With r2SCAN on r2SCAN+rVV10 geometries, we obtain for a C atom (bonded to 3 H and C; one of 3 alike) of intact adsorbed tBuNH2 on adsorbate-free CoSi$_{2}$(111) cut to expose an intact Si-Co-Si sandwich layer (coverage 0.91 per nm²) a ground-state partial charge on C from Bader analysis of -0.01 e and a max–min spread in initial-state C 1s chemical shifts among like atoms of 0.38 eV.